First-principles data

Task: estimate the transition-state theory on rev-vdW-DF2//r²SCAN+rVV10 result for the reaction [C2H3O2]* + CoCp2 → C5H5* + [C2H3O2]Co(C5H5) (CoCp2 = bis(cyclopentadienyl)cobalt) at a full inhibitor layer of acetic acid (bound by AcOH + OH* → C2H3O2* + H2O; 0.7 per nm²) on methylated amorphous SiO2 (a model of SiOCH), with 2.8 Si-CH3 and 1.4 OH per nm² (1.45 nm² cell, gas at 10 Pa) (remark: not checked against measurements; a higher saddle may lie on the way; from a constrained structure, not a true saddle; its electronic state is in doubt; one patch of a glass that a learned potential made; the by-product is still bonded; the slab may have a lower form; with estimated vibrations).
Answer: log10 of the net rate per site in s⁻¹ at 150 °C, for this reaction in the absence of competing ones -29.3, log10 of the net rate per site in s⁻¹ at 250 °C, for this reaction in the absence of competing ones -23.7 and log10 of the net rate per site in s⁻¹ at 350 °C, for this reaction in the absence of competing ones -19.9

Q: What does transition-state theory on r²SCAN+rVV10 give for the reaction N-H* + HfI4 → N-HfI3* + HI at a full inhibitor layer of acetylacetone (enol) (bound by Hacac + NH2* → C5H7O2* + NH3; 3.4 per nm²) on NH₂/NH-terminated amorphous Si₃N₄ (4.3 NH₂/nm², 4.3 NH/nm²) (1.16 nm² periodic slab, gas held at 10 Pa) (remark: not checked against measurements; from a constrained structure, not a true saddle; its edge-sharing tetrahedra may be unusually reactive; one patch of a glass that a learned potential made; other bonds change too; the final products' energy is unknown; the slab has a lower form; with estimated vibrations)?
A: The log10 of the net rate per site in s⁻¹ at 150 °C, for this reaction in the absence of competing ones is -56.3, the log10 of the net rate per site in s⁻¹ at 250 °C, for this reaction in the absence of competing ones is -44.7 and the log10 of the net rate per site in s⁻¹ at 350 °C, for this reaction in the absence of competing ones is -38.0.

Q: What does transition-state theory on HSE06-D3(BJ)//r²SCAN+rVV10 give for the reaction MoCl5 → MoCl4* + Cl* at a full inhibitor layer of trichloro(propyl)silane (bound by Si(nPr)Cl3 + H* → SiC3H7Cl2* + HCl; 2.7 per nm²) on OH-terminated amorphous Al₂O₃ (7.2 OH nm⁻²) (1.11 nm² periodic slab, gas held at 10 Pa) (remark: not checked against measurements; from a constrained structure, not a true saddle; in the adsorbed product the ligand only bridges to the surface; one patch of a glass that a learned potential made; the product can fall back, so it assumes a further step that takes 1 s; the slab has a lower form; with estimated vibrations)?
A: The log10 of the net rate per site in s⁻¹ at 250 °C, for this reaction in the absence of competing ones is -17.1, the log10 of the net rate per site in s⁻¹ at 400 °C, for this reaction in the absence of competing ones is -16.4 and the log10 of the net rate per site in s⁻¹ at 550 °C, for this reaction in the absence of competing ones is -15.9.

Task: estimate the transition-state theory on rev-vdW-DF2//r²SCAN+rVV10 result for the reaction Ru(EtCp)(dmpd) → Ru(EtCp)* + dmpd* (Ru(EtCp)(dmpd) = (2,4-dimethylpentadienyl)(ethylcyclopentadienyl)ruthenium) at a full inhibitor layer of butanethiol (bound by BuSH → C4H9S* + ½ H2; 5.6 per nm²), less one molecule per cell, on bare TiN(100) slab (1.78 nm² periodic slab, gas held at 10 Pa) (remark: not checked against measurements; from a constrained structure, not a true saddle; its electronic state is in doubt; the final products' energy is unknown; the inhibitors move aside, over an unknown barrier; the reference layer relaxed to a lower form; with estimated vibrations).
Answer: log10 of the net rate per site in s⁻¹ at 150 °C, for this reaction in the absence of competing ones -99.7, log10 of the net rate per site in s⁻¹ at 250 °C, for this reaction in the absence of competing ones -81.0 and log10 of the net rate per site in s⁻¹ at 350 °C, for this reaction in the absence of competing ones -68.2